Q: What does DFT (PBEsol) give for the point defect Sc_Ta in TaNbC2 (R-3m) (1 out of 8)?
A: The substitution energy E_sub is -0.8 eV.

Q: What does PBE+D2 give for an atomically thin sheet of 2H-stannic sulfide (P-3m1) (1-layer-thick film) (remark: doubtful: it includes the strain energy of another functional's geometry)?
A: The formation energy is -0.4 eV atom⁻¹.

Q: What does revPBE give for Ni3Sb (Pmmn)?
A: The D(E) averaged from about 0.2 eV below to about 0.2 eV above EF is 0.719 states/eV per atom.

Q: What does r2SCAN meta-GGA give for the point defect Sr_La in LaY3Se4 (Pm-3m) (1 out of 4)?
A: The cell length a is 5.862 Å, the average nearest-neighbor distance at the 6-coordinate dopant site is 2.916 Å and the relative change in volume per atom is 0.258 %.

Task: estimate the DFT (PBE) result for hcp elemental ruthenium.
Answer: cell length a 2.722 Å and cell parameter along the c axis 4.288 Å
When it is measured, a = 2.706, c = 4.282 Å (hcp, 293 K).

Q: What does DFT (PBEsol) give for the point defect Hg_In (site 4 of 5) in In5AlN6 (Cm) (1 out of 15) (remark: doubtful)?
A: The total spin moment per cell is 0.332 Bohr magnetons and the largest atomic spin magnetic moment is 0.043 Bohr magnetons.

Q: What does DFT (PBEsol) give for a (110) surface slab of manganese monotelluride (approximately 10 Å thick, with Sn on the outermost Mn sites)?
A: The calculated bandgap is 0.0 eV.

Q: What does DFT (PBE) give for a neutral Si vacancy (site 1 of 2) in GeSi5N8 (I-4) (28-atom cell)?
A: The average outward displacement of the defect's nearest neighbors is 0.196 Å and the max. displacement of host atoms is 0.233 Å.